First-principles data

triclinic copper niobate (CuNb2O6) [P-1] by r2SCAN meta-GGA (remark: not the ground state) => bulk elastic modulus 110 GPa
monoclinic Zr4Te3Se [C2] by SG4 => G_VRH 60.86 GPa, VRH-averaged elastic modulus E 155.0 GPa, Poisson's ratio (Voigt–Reuss–Hill average) 0.273, aggregate compressional wave velocity V_P 5.044 km s⁻¹, transverse sound velocity v_t of the polycrystalline aggregate 2.817 km s⁻¹, Debye characteristic temperature from elastic data 331.4 K
tetragonal SrNi2Si2 [I4/mmm] by DFT (PBEsol) => bulk elastic modulus 90 GPa
tetragonal LaAs2O4Br [P4/mmm] by MACE-MPA-0 (machine-learned potential) => min. optical phonon freq. at Γ (imag. as negative) -263.3 1/cm
monoclinic Zr3TiNb2N6 [C2/m] by r²SCAN+D3(BJ) => electronic DOS in a window of about ±0.4 eV centered on the Fermi energy 0.384 states/eV per atom, mixing energy relative to ZrNbN2 and ZrTiN2 in the P4/mmm structure -13.03 meV/atom
RbLi2Bi [Pmmn] by WC => V/N 30.8 Å³ per atom
In4AlSb5 [R3m] by HSE06 hybrid DFT => calculated minimum direct band gap 0.612 eV
Sc2Al3 [P4/m] by DFT-LDA => electronic DOS in a window of about ±0.2 eV centered on the Fermi energy 0.667 states/eV per atom
tetragonal LaFeGe3 [I4mm], -0.75% (001) biaxial strain by r²SCAN+SOC => electronic DOS in a window of about ±0.2 eV centered on the Fermi energy 0.476 states/eV per atom, ΔE vs. the undeformed cell 1.293 meV/atom, mean in-plane stress (negative in compression) -1.538 GPa
orthorhombic Zn2PtO4 [Cmmm] by DD-r²SCANH => calculated band gap E_g 3.82 eV
cubic Pd2P [Fm-3m], fixed Cu2P cell by HSE06 hybrid DFT => min. optical phonon freq. at Γ (imag. as negative) 202.7 1/cm
tetragonal VTaNb [I4mm] by r²SCAN-L => heat of formation 0.04 eV/atom
TlTeH [P-1], +1.6% biaxial strain in the (100) plane by DFT-LDA => V/N 27.1 Å³ per atom
triclinic Mo3Se3S2Te [P1], fixed Hf3Se3S2Te cell by r2SCAN meta-GGA => calculated band gap E_g 0.53 eV
trigonal cerium oxyselenide (Ce2O2Se) [P-3m1] by HSE03 => maximum spin magnetic moment on a single atom 0.941 μB
trigonal InGa5Sb6 [P3m1] by r2SCAN meta-GGA => unit-cell parameter a 4.368 Å, lattice constant c 21.68 Å, mass density 5.534 g/cm^3, mean NN distance 2.674 Å, smallest first-neighbour distance of indium 2.756 Å, maximum first-shell bond length around indium 2.830 Å
cubic BaAlF6 [Fm-3m] by DFT (PBEsol) => V/N 20.9 Å³ per atom
Mg3Ga3Si2TaO14 [P321] by DFT (PBEsol) => heat of formation -2.50 eV/atom
MgLu3O [Pm-3m], +2% biaxial strain in the (111) plane by r2SCAN meta-GGA => unit-cell parameter a 4.736 Å, mass density 8.839 g/cm^3, mean NN distance 2.558 Å, smallest first-neighbour distance of lutetium 2.368 Å, maximum first-shell bond length around lutetium 2.368 Å, out-of-plane strain normal to (111) -0.880 %
GdTaO4 [P2/c], +3% shear strain between [010] and [100] by HSE06 hybrid DFT => min. optical phonon freq. at Γ (imag. as negative) 104.0 1/cm
orthorhombic Rb3InI4 [Cmmm] by r2SCAN meta-GGA (remark: without LO-TO splitting) => highest optical phonon frequency at Γ 86 1/cm
CdSnCl6 [R-3] by DFT (PBEsol) (remark: doubtful) => reciprocal of the direction-averaged inverse hole effective mass 2.021 m0
rock salt zirconium nitride [Fm-3m] by WC => electronic DOS in a window of about ±0.4 eV centered on the Fermi energy 0.333 states/eV per atom
LaY3Pd4O10 [Pm] by r2SCAN meta-GGA => min. optical phonon freq. at Γ (imag. as negative) 103.9 1/cm, average high-frequency dielectric constant 6.552, polarization-averaged long-wavelength refractive index 2.560